Calculated properties

According to PBEsol on r²SCAN+rVV10 geometries, Ba-alloyed SrTiO$_3$ perovskite with 3 Ba on the Sr sublattice per 4 formula units (lowest arrangement found, (001) film at 0% biaxial strain, space group Pm, pseudocubic axes a ≤ b) (remark: this method missed its lab check; for one orientation of the dopants) has an optical permittivity along a of 6.03, an optical permittivity along b of 6.03 and an optical permittivity along c of 6.05.
At the LDA level, perovskite-structured SrTiO$_3$ ((110) film clamped to the lattice of SrMoO3, space group Cc, pseudocubic axes a ≤ b) (remark: the same calculation in PBEsol on the r2SCAN+rVV10 structure missed its lab check) shows an optical permittivity along a of 6.24, an optical permittivity along b of 6.24 and an optical permittivity along c of 5.92.
At the LDA level, rutile TiO$_2$ with 2 Al_Ti and 1 V_O per 16-f.u. cell (most stable configuration found, (110)-oriented film coherently strained on IrO$_2$, Cm symmetry, ideal rutile axes with a ≤ b) (remark: the same calculation in PBEsol on the r2SCAN+rVV10 structure missed its lab check; the rutile cell can't hold a distortion that may lower it; for one orientation of the dopants) shows an optical permittivity along a of 6.41, an optical permittivity along b of 6.41 and an optical permittivity along c of 6.88.
At the LDA level, Ca-alloyed SrTiO$_3$ perovskite with 4 Ca on the Sr sublattice per 8 formula units (epitaxial (111) film, in-plane biaxial strain of 0%, single quasirandom supercell with P1 symmetry, a ≤ b ≤ c in pseudocubic notation) (remark: the same calculation in PBEsol on the r2SCAN+rVV10 structure missed its lab check) shows an optical permittivity along a of 6.17, an optical permittivity along b of 6.14 and an optical permittivity along c of 5.75.
According to LDA, rutile TiO$_2$ ((101) film strained 25% of the way to the lattice of WO2, space group P21/c, the ideal rutile cell's axes) (remark: the same calculation in PBEsol on the r2SCAN+rVV10 structure missed its lab check; its symmetry isn't settled) has an optical permittivity along a of 7.30, an optical permittivity along b of 7.41 and an optical permittivity along c of 8.96.
According to LDA, rutile TiO2 ((100) film strained 25% of the way to the lattice of RuO2, space group Pnnm, the ideal rutile cell's axes) (remark: the same calculation in PBEsol on the r2SCAN+rVV10 structure missed its lab check) has an optical permittivity along a of 7.57, an optical permittivity along b of 7.54 and an optical permittivity along c of 8.89.
At the PBEsol level, rutile TiO2 with 1 W for Ti and 2 N for O in 8 formula units (lowest arrangement found, stress-free, space group Cm, the ideal rutile cell's axes a ≤ b) (remark: the same calculation in PBEsol on the r2SCAN+rVV10 structure missed its lab check) shows an optical permittivity along a of 7.94, an optical permittivity along b of 7.94 and an optical permittivity along c of 9.17.
At the PBEsol on r²SCAN+rVV10 geometries level, perovskite-structured SrTiO$_3$ (coherently strained (111) film, biaxial ε$_∥$ = -2%, P$\bar{1}$ symmetry, referred to pseudocubic axes with c ≥ b ≥ a) (remark: this method missed its lab check) shows an optical permittivity along a of 6.29, an optical permittivity along b of 6.30 and an optical permittivity along c of 6.28.
At the PBEsol on r²SCAN+rVV10 geometries level, a rutile-type TiO$_2$–ZrO$_2$ superlattice with (100) interfaces (layers 1 and 3 cation planes thick, unstressed P2 cell, in the ideal rutile frame) (remark: this method missed its lab check) shows an optical permittivity along a of 5.32, an optical permittivity along b of 5.34 and an optical permittivity along c of 5.72.
According to PBEsol, perovskite SrTiO3 with 1 Ce for Ti in 8 formula units (stress-free, space group R3, pseudocubic axes a ≤ b ≤ c) (remark: the same calculation in PBEsol on the r2SCAN+rVV10 structure missed its lab check) has an optical permittivity along a of 5.60, an optical permittivity along b of 5.60 and an optical permittivity along c of 5.60.
According to LDA, anatase TiO2 with 2 Y for Ti and 2 Cl for O in 8 formula units (lowest arrangement found, stress-free, space group P-1, the ideal anatase cell's axes a ≤ b) (remark: the same calculation in PBEsol on the r2SCAN+rVV10 structure missed its lab check; functionals give different forms of the anatase cell) has an optical permittivity along a of 5.66, an optical permittivity along b of 5.24 and an optical permittivity along c of 5.18.
At the PBEsol level, rutile TiO$_2$ ((101) film strained 50% of the way to the lattice of RhO2, space group P21/c, the ideal rutile cell's axes) (remark: the same calculation in PBEsol on the r2SCAN+rVV10 structure missed its lab check) shows an optical permittivity along a of 7.46, an optical permittivity along b of 7.35 and an optical permittivity along c of 8.81.
At the PBEsol level, Sr$_2$SnO$_4$ (Ruddlesden-Popper) (P42/ncm, fully optimized at zero pressure, axes referred to the Ruddlesden-Popper aristotype, a ≤ b) (remark: the same calculation in PBEsol on the r2SCAN+rVV10 structure missed its lab check) shows an optical permittivity along a of 4.00, an optical permittivity along b of 4.00 and an optical permittivity along c of 3.98.
At the PBEsol on r²SCAN+rVV10 geometries level, a (101) superlattice of rutile TiO2 and SiO2 (2 and 2 cation planes in turn, stress-free, space group P21/c, the ideal rutile cell's axes) (remark: this method missed its lab check) shows an optical permittivity along a of 5.27, an optical permittivity along b of 5.47 and an optical permittivity along c of 5.82.
According to PBEsol, Ruddlesden-Popper Sr2TiO4 with 1 La for Sr and 1 Na for Sr in 4 formula units (lowest arrangement found, stress-free, space group Cm, the ideal Ruddlesden-Popper cell's axes a ≤ b) (remark: the same calculation in PBEsol on the r2SCAN+rVV10 structure missed its lab check) has an optical permittivity along a of 5.12, an optical permittivity along b of 5.12 and an optical permittivity along c of 4.74.
At the LDA level, Sn-alloyed BaTiO$_3$ perovskite with 2 Sn on the Ti sublattice per 8 formula units (solid solution modeled by a single SQS, zero applied stress, Cm space group, a ≤ b ≤ c in pseudocubic notation) (remark: the same calculation in PBEsol on the r2SCAN+rVV10 structure missed its lab check) shows an optical permittivity along a of 5.64, an optical permittivity along b of 5.64 and an optical permittivity along c of 5.48.
According to PBEsol, perovskite-phase SrTiO$_3$ with Mg occupying 1 of the Ti sites and La occupying 2 of the Sr sites in 8 formula units (lowest-energy configuration found, zero stress, space group P1, pseudocubic axes with a ≤ b ≤ c) (remark: the same calculation in PBEsol on the r2SCAN+rVV10 structure missed its lab check) has an optical permittivity along a of 5.78, an optical permittivity along b of 5.84 and an optical permittivity along c of 5.79.
At the PBEsol on r²SCAN+rVV10 geometries level, Ba-alloyed SrTiO$_3$ perovskite with 1 Ba on the Sr sublattice per 4 formula units ((110) film at -2% biaxial strain, space group Pmm2, pseudocubic axes a ≤ b) (remark: this method missed its lab check; for one orientation of the dopants; its symmetry isn't settled) shows an optical permittivity along a of 6.13, an optical permittivity along b of 6.13 and an optical permittivity along c of 6.36.
At the PBEsol on r²SCAN+rVV10 geometries level, Sr$_4$Ti$_3$O$_{10}$ (Ruddlesden-Popper) ((001) film at +1% biaxial strain, space group Fmm2, the ideal Ruddlesden-Popper cell's axes a ≤ b) (remark: this method missed its lab check) shows an optical permittivity along a of 5.66, an optical permittivity along b of 5.66 and an optical permittivity along c of 5.52.
According to PBEsol, rutile-type TiO$_2$ with 2 Y and 1 Mo substituted on the Ti sublattice per 8-formula-unit cell (energetically preferred among the configurations studied, free of stress, space group No. 44 (Imm2), a ≤ b (ideal rutile host axes)) (remark: the same calculation in PBEsol on the r2SCAN+rVV10 structure missed its lab check) has an optical permittivity along a of 5.38, an optical permittivity along b of 5.38 and an optical permittivity along c of 5.95.
At the PBEsol on r²SCAN+rVV10 geometries level, rutile-type TiO$_2$ with 4 Mg and 8 Ta substituted on the Ti sublattice per 12-formula-unit cell (minimum-energy configuration among those sampled, fully optimized, P42/mnm symmetry, axes as in undistorted rutile, ordered a ≤ b) (remark: this method missed its lab check) shows an optical permittivity along a of 4.98, an optical permittivity along b of 4.98 and an optical permittivity along c of 5.47.
According to LDA, a (001) MgO/CaO superlattice in the rock-salt structure (2/2 cation-layer repeat, stress σ = 0, SG P4/nmm, axes a$_{pc}$ ≤ b$_{pc}$) (remark: the same calculation in PBEsol on the r2SCAN+rVV10 structure missed its lab check) has an optical permittivity along a of 3.66, an optical permittivity along b of 3.66 and an optical permittivity along c of 3.55.
At the PBEsol level, a perovskite-type SrTiO$_3$/CaZrO$_3$ superlattice with (110) interfaces (1 and 1 cation planes in turn, stress-free, space group Ccc2, pseudocubic axes a ≤ b) (remark: the same calculation in PBEsol on the r2SCAN+rVV10 structure missed its lab check) shows an optical permittivity along a of 5.10, an optical permittivity along b of 5.10 and an optical permittivity along c of 4.82.
At the PBEsol on r²SCAN+rVV10 geometries level, rutile TiO$_2$ ((100) film strained 50% of the way to the lattice of IrO2, space group Pnn2, the ideal rutile cell's axes) (remark: this method missed its lab check; functionals give different space groups) shows an optical permittivity along a of 7.54, an optical permittivity along b of 7.51 and an optical permittivity along c of 8.32.